Calculations on BaCsSb [Pnma, no. 62] with r²SCAN+rVV10 yield a V/N of 47.3 Å^3/atom. With optB86b-vdW, we obtain for Sb2Te2I [I4/mmm] a V/N of 35.2 Å^3/atom.